First-principles data

amorphous mixed oxide of indium, gallium and zinc in the atomic proportions 3:2:1, In atom (bonded to 6 O; 2.76 Å from the defect) at an O vacancy (charge +2; the missing O was bonded to 1 In, 2 Ga and 1 Zn; nearest metals Zn at 2.4 Å, Ga at 2.5 Å, In at 2.8 Å, Ga at 2.9 Å and Ga at 3.5 Å) by LAK on r²SCAN geometries (remark: such values missed their lab check, which had only other elements; a learned potential made the glass) -> C_Q (e²qQ/h) of ¹¹⁵In 266 MHz
zero-bias MIM junction of FE Hf₀.₅Zr₀.₅O₂(001) (Pca2_1) with Mo(110) on both sides, 8 cation planes, ordered alloy, bcc Mo strained to fit, abrupt single-domain slab, polarization taken from cubic fluorite, bottom to top, O interstitial sitting between cation planes 5 and 6 from the bottom, one per 79 Å², neutral cell by r²SCAN+rVV10 (remark: not checked against measurements; the added atom left the layer that it was put in; the defect may be spread over several sites; includes a change in the film far from the defect) -> formation energy of the added O, relative to O₂ at 0 K, uncorrected -4.00 eV
bare Co(0001), O atom (bonded to H and C, and to Co of the surface) of intact adsorbed BuOH, coverage 1.19 per nm² by r²SCAN+rVV10 -> length of the O–H bond 0.97 Å, length of the O–C bond 1.45 Å, interatomic distance of the O-Co bond (adsorbate to substrate) 2.12 Å, perpendicular height above the outermost heavy atom of the adsorbate-free substrate 2.3 Å
rearranged fluorinated (0001) surface of hexagonal La₂O₃, with F, after O → 2 F exchange at 2.5 O per nm², reaction O(surface) + F2(g) → 2 F(surface) + 1/2 O2(g), 1.20 nm² supercell by rev-vdW-DF2//r²SCAN+rVV10 (remark: not checked against measurements; a rebuilt layer, which a real surface needn't reach) -> mean reaction energy between zero coverage and this coverage -5.05 eV
the aqueous equilibrium [MoOF(OH)2(H2O)2] ⇌ [MoOF(OH)3(H2O)]⁻ + H⁺ by ωB97M-V/C-PCM//B3LYP-D4 with no outer waters and a literature proton hydration energy (remark: the same calculation in ωB97M-V/SMD missed its lab check) -> dissociation constant (pKa, 25 °C) 2.0
α-cristobalite SiO2(101) with 4.9 single silanols per nm², reaction O-Ga(NMe2)2* + NH3 → O-Ga(NH2)(NMe2)* + HNMe2 (co-reactant's ligand exchange; following O-H* + Ga(NMe2)3 → O-Ga(NMe2)2* + HNMe2; the grafted Ga is bonded to one O and one OH of the surface), 1.63 nm² cell by HSE06-D3(BJ)//r²SCAN+rVV10 with a CCSD(T) cluster correction (remark: not checked against measurements; includes a rearrangement of the surface) -> adsorption energy prior to reaction (negative values indicate binding) -0.85 eV
gaseous IrO2H, name: hydridodioxoiridium by G0W0@ωB97X-D3(BJ)//ωB97X-D3(BJ) (remark: not checked against measurements) -> binding energy of occupied level 7 counted down from the HOMO, degenerate levels counted once 15.8 eV, binding energy of occupied level 8 counted down from the HOMO, degenerate levels counted once 16.3 eV, binding energy of occupied level 9 counted down from the HOMO, degenerate levels counted once 17.0 eV, binding energy of occupied level 10 counted down from the HOMO, degenerate levels counted once 29.3 eV, binding energy of occupied level 11 counted down from the HOMO, degenerate levels counted once 31.2 eV
a-InZnO (In:Zn = 1:2), O atom (bonded to 1 In and 3 Zn; 2.68 Å from the defect) at interstitial H (charge +1; as a hydroxyl; nearest metals Zn at 2.2 Å, Zn at 2.5 Å, In at 2.6 Å, In at 2.6 Å and In at 2.8 Å) by r²SCAN (remark: not checked against measurements; a learned potential made the glass; without the cell's charged background, about 0.2 eV higher per unit of positive charge; with the core hole its sign may differ) -> initial-state O 1s core-level binding energy shift relative to the O average in the defect-free film -0.06 eV, O 1s binding energy shift in the initial-state approximation, relative to the same atom without the defect 0.11 eV
F-terminated m-HfO₂(1̄11) (18.3 F nm⁻²), surface F atom (bonded to 2 Hf; 0.3 Å below the adsorbate-free surface's top heavy atom; one of 2 alike) beside intact adsorbed Hf(NEtMe)4, θ = 0.76 nm⁻² by PBEsol ΔSCF on r²SCAN+rVV10 geometries (remark: its lab check passed, but had no case like this; the surface is metastable, as it has a lower form; a bond of the surface opens) -> F 1s core ionization energy (relative to the vacuum level of the surface with no adsorbate, calibrated using one experimental peak) 692.15 eV
the second intermediate in the aqueous cleavage of the Ge-Si bond of Ge(SiH3)(OH)F-SiH3 (a cluster model of SiGe) by OH⁻, 3 further explicit waters, etchant at 1 mol/L, associative path; at this point: with the bond broken and a new group on the center by ωB97M-V/SMD//B3LYP-D4 -> IAO-derived charge of the germanium center 1.37 e, IAO charge on the leaving Si -0.27 e
platinum silicide (Pt₂Si) (space group I4/mmm, tetragonal), suspended (101)-oriented film, 1.65 nm in thickness,, atomic layers: 15, termination: Pt on Si (both faces), unrelaxed first interlayer spacing: 0.82 Å, temperature: 300 K, current direction: [11̄1̄] by RPBE on rescaled r²SCAN geometries (remark: not checked against measurements) -> ballistic conductance per unit width 11.3 G₀/nm, ballistic electrical conductance divided by cross-section area 0.526 ×10¹⁵ S/m², bulk-normalized ballistic conductance per area 0.670, conductivity relative to bulk at the same constant relaxation time 0.505
heavily doped BP (F-43m) with 1.56% substitution of P by Te ([Te] = 6.7×10²⁰ cm⁻³), neutral dopants in a periodic supercell, undoped r2SCAN lattice parameters, without SOC by LAK on r²SCAN geometries (remark: not checked against measurements) -> ratio of doped to pristine band group velocity at the Fermi level, with supercell folding corrected for 1, spectral weight of the unfolded band at the Fermi surface 98 %, Te contribution to the band at the Fermi level 3.7 %, replaced-atom character of the undoped band at the Fermi surface 1.0 %
F-adsorbed Au(111) (θ = 4.6 F/nm², initially adsorbate-free surface), 0.87 nm² supercell by r²SCAN+rVV10 (remark: from a provisional projection) -> mean ICOHP of the intact Au–Au back bonds before modification, for surface Au bonded to 1 F of the added atoms -0.68 eV, final-state average ICOHP of the unbroken back bonds to Au of surface Au atoms having 1 added F neighbours -0.67 eV
Si₄₆N₃₂C₂₆H₂₈ model of a-SiCN:H at 21 at% H, reaction Si-H + H2 → Si-H + H2 of one molecule with one Si-H bond, one 1.46 Å Si–H bond chosen for a low-energy product, attacked Si bonded to 1 H + 2 N + 1 C, leaving H bonded to 1 Si by r²SCAN+rVV10 (remark: barely checked against measurements; the glass is a bond-switching model; other bonds change too; this glass's gap and easiest reactions may be those of defects; probably about 0.2 eV too low, to judge by coupled cluster on molecules) -> transition state energy E_TS (referenced to the free gas and pristine glass) 2.34 eV, activation barrier ΔE‡ referenced to the molecule's most stable precursor state at the bond 2.48 eV
reaction MoO2Cl2(g) + 5/3 BH3(g) → Mo(s) + 2/3 BCl3(g) + BH2OH(g) + H2O(g) by optB88-vdW//rev-vdW-DF2 (remark: this method missed its lab check, putting depositions too far uphill) -> ZPE-uncorrected reaction energy (electronic energies only) -2.22 eV, free energy change of the reaction at 200 °C, 1 bar of each gas -1.90 eV, free energy change of the reaction at 300 °C, 1 bar of each gas -1.89 eV, free energy change of the reaction at 400 °C, 1 bar of each gas -1.87 eV
alpha-quartz GeO2 (space group P3121), gadolinium substitutional on germanium, in the growth that favours it most, with chemical potentials relative to the elements of -8.48 eV for Gd and -3.08 eV for Ge by r²SCAN with HSE06 band edges + a polaron self-interaction correction (remark: not converged with the cell's size; the guest's 4f shell is frozen; not checked against measurements) -> energy of formation for net charge 0 with the electron chemical potential at the VBM 3.79 eV
bare Ru(0001) surface, band of the symmetric Ru-O stretch of O bonded to C and three Ru (mixed with the motion of the slab's own bonds; skeletal bend at Ru bonded to O and 9 Ru; one mode per cell) at the reacting site before the step OMe* → H2C=O* + H* (earlier: OMe is adsorbed alone), 1.0 nm² surface cell by GGA-PBEsol (remark: not checked against measurements) -> out-of-plane IR intensity per cell 0.4 km/mol
diffusion of the Cu vacancy along the coincidence interface of Al-terminated θ-CuAl2(001) with two sheets of graphene, 3:20 surface unit cell match, twist angle 15°, graphene strain 3.5% and -0.4% by r²SCAN+rVV10 (remark: the same calculation in r2SCAN missed its lab check; an idealized interface) -> E_segr vs the same defect in bulk CuAl₂ (<0 = bound) 0.15 eV
pristine (001) facet of monoclinic-phase ZrO₂, ordered monolayer of the thiol C18H38S (R-SH → RS* + H*, R = octadecyl, H* on a surface anion), molecular coverage 3.73 nm⁻², 1 per periodic cell by optB88-vdW on rev-vdW-DF2 geometries (remark: this kind of calculation missed its lab check; such changes were mostly too negative; the surface may rebuild to a lower form) -> coating-induced vacuum level shift without band bending -1.08 eV
uncovered (111) face of CoSi₂ with a terminal silicon–cobalt–silicon trilayer, Ga atom (in a molecule with no bond to the surface; bonded to 3 C) of intact adsorbed GaEt3, θ = 0.91 nm⁻² by r²SCAN+rVV10 (remark: at best metastable, as a reacted form is lower) -> length of the Ga–C bond 2.01 Å, perpendicular height above the outermost heavy atom of the adsorbate-free substrate 2.4 Å
molybdenum silicide (MoSi₂) (space group I4/mmm, tetragonal), Mo_Si–V_Si defect complex by RPBE + transition-state theory with r²SCAN vibrations (remark: the same calculation in r2SCAN missed its lab check on diffusion in compounds; a lower path may exist; uses lower magnetic states in which it wasn't relaxed) -> log10(D_defect,c / cm² s⁻¹) at 300 °C -27.1
ligand-exchange pathway from ScBr₃ + SiH₂I₂ to ScBr₂I + SiH₂BrI in the gas phase by ωB97X-D3(BJ) -> new Sc–I bond length in the first product 2.61 Å, MBO of the newly formed Sc–I bond in product 1 1.19, q_Hirshfeld(Sc) in product 1 0.55 e, d(Si–Br) of the new bond in the second product 2.20 Å, MBO of the newly formed Si–Br bond in product 2 1.17, Hirshfeld charge at the Si center of the second product 0.27 e
gaseous InMeF, name: fluoro(methyl)indium by binary-encounter-Bethe (BEB) theory on G0W0 levels//ωB97X-D3(BJ) (remark: this method missed its lab check) -> peak electron-impact total ionization cross section (TICS) 8.80 Å²
*HCOO → *CO₂ + *H over Rh(100) by harmonic transition-state theory on RPBE//rev-vdW-DF2 -> log10 of the forward rate coefficient in s⁻¹ at 200 °C 4.6, log10 of the forward rate coefficient in s⁻¹ at 300 °C 5.9, log10 of the forward rate coefficient in s⁻¹ at 400 °C 6.9, log10 of the reverse rate constant in s⁻¹ at 300 °C, per site at unit coverages 7.4